DFT results

| formula | space group | theory | remark | c11 [GPa] | c12 [GPa] | c13 [GPa] | c33 [GPa] | c44 [GPa] |
|---|---|---|---|---|---|---|---|---|
| SbGaAs2 | R3m | GGA-PBE | doubtful: the cell is unstable against strain in DFT | 80.94 | 26.00 | 8.00 | 15.56 | -6.17 |